Simulation summary

formula	system	method	remark	shortest indium–hydrogen distance, from the molecule to an inhibitor [Å]	height of the precursor In atom above the topmost heavy atom of the undisturbed layer [Å]	net Bader charge of the adsorbed molecule [e]
bare TiN(100)	trimethylindium adsorbed on a full inhibitor layer of butanethiol (bound by BuSH → C4H9S* + ½ H2; 5.6 per nm²), 1.78 nm² cell	r2SCAN+rVV10	its electronic state is in doubt; the reference layer relaxed to a lower form	2.54	2.9	-0.01
amorphous HfO2 with 6.7 OH per nm²	(cyclopentadienyl)indium adsorbed on a full inhibitor layer of (dimethylamino)trimethylsilane (bound by SiMe3(NMe2) + H* → SiC3H9* + C2H7N; 2.5 per nm²), 1.19 nm² cell	r2SCAN+rVV10	one patch of a glass that a learned potential made	2.97	-0.4	0.05